Calculated properties

* gaseous La(NH2)(OiPr)2, name: amidodiisopropoxolanthanum: ωB97M-V//ωB97X-D3(BJ) La 6s character of the added electron's orbital in the geometry-optimised anion 46 %, La 5d character of the added electron's orbital in the geometry-optimised anion 15 %, share of the attached electron's orbital in the relaxed anion not accounted for by the isolated atoms' occupied shells 37 %, root-mean-square radius of the excess electron's orbital at the optimized anion geometry 3.4 Å
* C-type Y2O3, N_O–Ca_Y complex, charge +1, spin 1/2, on the Y site with 6 O at a mean 2.28 Å, about C1 symmetry, nucleus: N with 1 O at 1.39 Å, 1 Ca at 2.36 Å and 2 Y at 2.45 to 2.61 Å, part of the defect and with the most spin: DD-PBE0 on HSE06 geometries ¹⁴N Fermi contact hyperfine constant 23.9 MHz, dipolar hyperfine coupling T of ¹⁴N (A∥ = A_iso + 2T) 35.2 MHz, ¹⁴N NQCC -7.60 MHz, ∫(ρ↑ − ρ↓) dV over the atom's Voronoi cell 0.718 electrons